Calculated properties

- bare Mo(110), C atom (in CH2; bonded to 2 H, and to 3 Mo of the surface) of the adsorbed product of the step Me* → CH2* + H* (earlier: Me is adsorbed alone), coverage 0.89 per nm²: r2SCAN+rVV10 (remark: the product may have lower forms) smallest bonded C–H distance 1.10 Å, longest C-H bond distance 1.15 Å, closest C–Mo contact distance to the surface 2.17 Å, maximum C–Mo bond distance to the substrate 2.35 Å, height h above the top non-H atom of the adsorbate-free slab 1.5 Å
- bare MgO(100), C atom (bonded to 3 H and In; one of 3 alike) of intact adsorbed InMe3, coverage 0.71 per nm²: r2SCAN+rVV10 smallest bonded C–H distance 1.09 Å, longest C-H bond distance 1.10 Å, length of the C–In bond 2.19 Å, height h above the top non-H atom of the adsorbate-free slab 2.9 Å
- bare Cu(111), C atom (bonded to 3 H and N; one of 2 alike) of intact adsorbed 1,3-dimethylimidazol-2-ylidene, coverage 1.14 per nm²: r2SCAN+rVV10 smallest bonded C–H distance 1.09 Å, longest C-H bond distance 1.10 Å, length of the C–N bond 1.45 Å, height h above the top non-H atom of the adsorbate-free slab 2.8 Å
- dehydrated a-SiO$_{2}$ (strained, exposed Si sites, 1.4 free OH nm⁻²), C atom (bonded to 3 H and N; one of 2 alike) of intact adsorbed 1,3-dimethylimidazol-2-ylidene, areal coverage of 0.69 per square nanometer: r2SCAN+rVV10 (remark: one small patch, and a learned potential made the glass; the surface is metastable, as it has a lower form) smallest bonded C–H distance 1.08 Å, longest C-H bond distance 1.09 Å, length of the C–N bond 1.46 Å, height h above the top non-H atom of the adsorbate-free slab 0.6 Å
- amorphous InGaZnO$_{4}$ surface with OH at an areal density of 6.9 nm⁻², C atom (in C2H6Si; bonded to 3 H and Si; C-Si 1.88 Å) of the adsorbed product of the step O-H* + O-SiMe2(NMe2)* → (O)2SiMe2* + HNMe2 (earlier: SiMe2(NMe2)2 binds at O-H and loses NMe2 as HNMe2), areal coverage of 0.86 per square nanometer: r2SCAN+rVV10 (remark: one small patch, and a learned potential made the glass; the surface is metastable, as it has a lower form; the product may have lower forms) smallest bonded C–H distance 1.09 Å, longest C-H bond distance 1.10 Å, height h above the top non-H atom of the adsorbate-free slab -0.2 Å
- H-covered Ru(0001) (θ = 1 ML, fcc sites), C atom (in C6H12; bonded to 2 H and 2 C; one of 2 alike) of reacted 3-hexyne (turned into C6H11 (with H from the slab, on H and Ru)), areal coverage of 0.99 per square nanometer: r2SCAN+rVV10 (remark: other products may be lower) smallest bonded C–H distance 1.09 Å, longest C-H bond distance 1.10 Å, min. C-C bond distance 1.52 Å, largest bonded C–C distance 1.53 Å, height h above the top non-H atom of the adsorbate-free slab 3.2 Å
- OH-terminated m-HfO$_{2}$($\bar{1}$11) (terminal OH: 2.3 nm⁻², bridging OH: 2.3 nm⁻²), C atom (in C10H24MoN3; bonded to 3 H and N; one of 2 alike) of the adsorbed product of the step O-H* + Mo(NtBu)2(NMe2)2 → O-Mo(NtBu)2(NMe2)* + HNMe2, areal coverage of 0.76 per square nanometer: r2SCAN+rVV10 (remark: the product may have lower forms) smallest bonded C–H distance 1.09 Å, longest C-H bond distance 1.10 Å, length of the C–N bond 1.48 Å, height h above the top non-H atom of the adsorbate-free slab 1.2 Å
- hydroxylated α-Al$_{2}$O$_{3}$(0001) slab carrying 15.3 bridging OH groups per square nanometer of surface, C atom (in C6H17HfN2O; bonded to 2 H, N and C; one of 2 alike) of the adsorbed product of the step O-Hf(NEtMe)3* + H2O → O-Hf(NEtMe)2(OH)* + HNEtMe (earlier: Hf(NEtMe)4 binds at O-H and loses NEtMe as HNEtMe), areal coverage of 0.73 per square nanometer: r2SCAN+rVV10 (remark: the product may have lower forms) smallest bonded C–H distance 1.09 Å, longest C-H bond distance 1.10 Å, length of the C–N bond 1.46 Å, bond length d(C-C) 1.53 Å, height h above the top non-H atom of the adsorbate-free slab 3.7 Å
- clean RuAl(110), C atom (bonded to 3 H and N; one of 6 alike) of intact adsorbed ZrCp(NMe2)3, areal coverage of 1.00 per square nanometer: r2SCAN+rVV10 smallest bonded C–H distance 1.09 Å, longest C-H bond distance 1.12 Å, length of the C–N bond 1.46 Å, height h above the top non-H atom of the adsorbate-free slab 2.8 Å
- clean Si(100)-p(2×2) surface with asymmetric dimers, C atom (in C2H6N; bonded to 3 H and N; 2.1 Å above the adsorbate-free surface's top heavy atom) of reacted Sn(NMe2)4 (split into C6H18N3Sn (on Si) and C2H6N (on Si)), areal coverage of 0.85 per square nanometer: r2SCAN+rVV10 (remark: other products may be lower) smallest bonded C–H distance 1.09 Å, longest C-H bond distance 1.10 Å, length of the C–N bond 1.45 Å
- hydroxylated monoclinic ZrO2(-111), with 4.5 bridging OH per nm², C atom (in C3H7Cl2Si; bonded to 2 H and 2 C) of reacted Si(nPr)Cl3 (split into C3H7Cl2Si (on O and Zr) and Cl (on Zr)), coverage 0.75 per nm²: r2SCAN+rVV10 (remark: other products may be lower) smallest bonded C–H distance 1.09 Å, longest C-H bond distance 1.10 Å, min. C-C bond distance 1.52 Å, largest bonded C–C distance 1.53 Å, height h above the top non-H atom of the adsorbate-free slab 3.1 Å
- bare W(110) surface, C atom (bonded to 2 H, C and Ru, and to 2 W of the surface) of intact adsorbed (2,4-dimethylpentadienyl)(ethylcyclopentadienyl)ruthenium, areal coverage of 0.88 per square nanometer: r2SCAN+rVV10 (remark: partly dissociated, with a bond stretched by over 18%) smallest bonded C–H distance 1.11 Å, longest C-H bond distance 1.16 Å, bond length d(C-C) 1.47 Å, length of the C–Ru bond 2.34 Å, closest C–W contact distance to the surface 2.43 Å, maximum C–W bond distance to the substrate 2.62 Å
- amorphous Si$_{3}$N$_{4}$ bearing 4.3 NH$_{2}$ groups and 4.3 NH groups per square nanometer, C atom (in C6H18HfN3; bonded to 3 H and N; one of 6 alike) of the adsorbed product of the step N-H* + Hf(NMe2)4 → N-Hf(NMe2)3* + HNMe2, areal coverage of 0.86 per square nanometer: r2SCAN+rVV10 (remark: one small patch, and a learned potential made the glass; the surface is metastable, as it has a lower form; the product may have lower forms) smallest bonded C–H distance 1.09 Å, longest C-H bond distance 1.10 Å, length of the C–N bond 1.45 Å, height h above the top non-H atom of the adsorbate-free slab 3.2 Å
- Ir(111)-(2×2) with 0.25 ML of O in fcc sites, C atom (bonded to 3 H and Si; C-Si 1.91 Å) of intact adsorbed SiMe3(NHSiMe3), areal coverage of 0.98 per square nanometer: r2SCAN+rVV10 smallest bonded C–H distance 1.09 Å, longest C-H bond distance 1.13 Å, height h above the top non-H atom of the adsorbate-free slab 1.5 Å
- gaseous tetramethoxozirconium (Zr(OMe)4), C atom (bonded to 3 H and O; one of 4 alike), isolated molecular species: r2SCAN+rVV10 smallest bonded C–H distance 1.09 Å, longest C-H bond distance 1.10 Å, length of the C–O bond 1.39 Å
- bare Rh(111) surface, C atom (bonded to 2 H, O and C; one of 4 alike) of intact adsorbed Si(OEt)4, areal coverage of 1.01 per square nanometer: r2SCAN+rVV10 smallest bonded C–H distance 1.09 Å, longest C-H bond distance 1.10 Å, length of the C–O bond 1.45 Å, bond length d(C-C) 1.51 Å, height h above the top non-H atom of the adsorbate-free slab 3.1 Å
- bare AlN(10-10), C atom (bonded to 3 H and In, and to Al of the surface; one of 2 alike) of intact adsorbed InMe3, coverage 1.08 per nm²: r2SCAN+rVV10 (remark: partly dissociated, with a bond stretched by over 18%; at best metastable, as a reacted form is lower) smallest bonded C–H distance 1.09 Å, longest C-H bond distance 1.11 Å, length of the C–In bond 2.56 Å, C–Al(surf) bond length 2.07 Å, height h above the top non-H atom of the adsorbate-free slab 2.1 Å